First-principles data

- CoPt$_8$ in Immm, #71: r2SCAN net magnetization 0.52 μB/atom
- Ta$_2$CoIr$_3$ in I4$_1$md, #109: r2SCAN net magnetization 0.00 μB/atom
- Ca$_2$Ge$_4$O$_9$ in P$\bar{1}$, #2: r2SCAN net magnetization 0.00 μB/atom
- Tl$_2$Zr$_4$N$_3$ in R$\bar{3}$m, #166: r2SCAN net magnetization 0.00 μB/atom
- gamma-Cu$_2$V$_2$O$_7$: r2SCAN+U+rVV10 (remark: the magnetic order is undecided) net magnetization 0.00 μB/atom
- ScV3O9 in C2/c: r2SCAN net magnetization 0.00 μB/atom
- Sr3MoO6 in R-3: r2SCAN net magnetization 0.00 μB/atom
- Bi$_2$Cr$_5$O$_{18}$ in P1, #1: r2SCAN+rVV10 net magnetization 0.00 μB/atom
- NiScTe$_2$ in Pmna, #53: r2SCAN net magnetization 0.00 μB/atom
- Sr$_5$O$_4$Te in Cmcm, #63: r2SCAN net magnetization 0.00 μB/atom
- La2CuAlO6 in Pmna: r2SCAN net magnetization 0.00 μB/atom
- Mg$_{24}$Pt$_{16}$Zn$_9$ in R3m, #160: r2SCAN net magnetization 0.00 μB/atom
- Nb$_6$C$_3$P$_2$SI in R3m, #160: r2SCAN+D3 net magnetization 0.00 μB/atom
- Co2GeSe in Pmc21: r2SCAN+rVV10 (remark: the magnetic order is undecided) net magnetization 0.02 μB/atom
- CsLiZn12Al2 in Amm2: r2SCAN+rVV10 net magnetization 0.00 μB/atom
- NaLiSiB3 in P-3m1: r2SCAN+rVV10 net magnetization 0.00 μB/atom